Simulation summary

formula & space group & case & functional & remark & static εr & measured \\
\hline
trigonal CsPtO₆I & P312, no. 149 & - & r2SCAN+D3(BJ)-ATM & - & 6.9 & - \\
ilmenite-type CaSnO₃ & - & biaxial ε∥ = +2%, (0001) plane & r2SCAN & - & 10.8 & unstrained CaSnO3 (Pnma): static permittivity = 14 (ceramic) \\
fergusonite LuNbO₄ & - & - & r2SCAN & - & 20.1 & static permittivity = 17.4 (ceramic, microwave frequency (GHz)) \\
epsilon-Bi₂O₃ & - & biaxial ε∥ = -3%, (100) plane & r2SCAN & - & 23.5 & unstrained Bi2O3 (P21/c): static permittivity = 18.2 (298 K, at 2 MHz) \\
orthorhombic SrHfO₃ & Cmcm, no. 63 & biaxial ε∥ = +2%, (001) plane & r2SCAN & - & 42.7 & unstrained SrHfO3 (Pnma): static permittivity = 19 (approximate value) \\
monoclinic Na₂LaScSeS₃ & Pm, no. 6 & biaxial ε∥ = +1%, (010) plane & PBEsol & - & 18.8 & - \\
tetragonal Rb₂CdF₂I₂ & I4/mmm, no. 139 & biaxial ε∥ = -1.5%, (001) plane & SOGGA & - & 7.2 & - \\
chalcopyrite CuBSe₂ & I4̄2d, no. 122 & ε_[110] = +1.5%, uniaxial & r2SCAN & - & 9.9 & - \\
tetragonal RbP₃ & I4/mcm, no. 140 & - & PBEsol & doubtful & 8.2 & - \\
monoclinic ordered Cs₁.₅Rb₁.₅AuBr₂ & C2/m, no. 12 & - & PBEsol & - & 6.0 & - \\
monoclinic Cs₂HfCl₄Br₂ & C2/m, no. 12 & biaxial ε∥ = +2%, (100) plane & r2SCAN & - & 7.2 & - \\
orthorhombic Ca₃PCl₃ & Cmmm, no. 65 & - & PBEsol & - & 10.3 & - \\
KLi2VO4 & I-42m & at 2.5 GPa & r2SCAN & - & 7.4 & - \\
trigonal RbZnAlBr₆ & P312, no. 149 & - & PBEsol & - & 7.5 & - \\
Ba4N2HBr & R-3m & +1.5% biaxial strain in the (0001) plane, other dimensions held & r2SCAN & - & 67.0 & - \\
cubic Na₃TeF & Pm3̄m, no. 221 & - & PBEsol & - & 10.5 & - \\